HfZrO4 (space group Pc), Rh on Hf's site, polar orthorhombic phase, Hf and Zr in alternate (001) planes, charge +1, spin 1, about C1 symmetry, nucleus: Hf with 7 O at 2.02 to 2.40 Å, 3.43 Å from the atom with the most spin | r2SCAN on HSE06 geometries | local spin population from Voronoi analysis 0.001 electrons
baddeleyite-type hafnium oxide, tin-barium pair (Sn_{Hf}–Ba_{Hf}), charge -1, spin 1/2, about C1 symmetry, nucleus: Hf with 7 O at 1.98 to 2.34 Å, 2.23 Å from the atom with the most spin | r2SCAN on HSE06 geometries | local spin population from Voronoi analysis -0.012 electrons
cassiterite (tin dioxide), indium-aluminum pair (In_{Sn}–Al_{Sn}), charge -1, spin 1/2, about Cs symmetry, nucleus: Sn with 6 O at 2.02 to 2.11 Å, 3.72 Å from the atom with the most spin | PBEsol on HSE06 geometries | local spin population from Voronoi analysis -0.001 electrons
monoclinic zirconia (space group P21/c), hydrogen-niobium pair (H_{i}–Nb_{Zr}), charge -1, spin 1/2, about C1 symmetry, nucleus: Nb with 1 H at 1.77 Å and 7 O at 2.08 to 2.34 Å, part of the defect and with the most spin | PBEsol on HSE06 geometries | local spin population from Voronoi analysis 0.664 electrons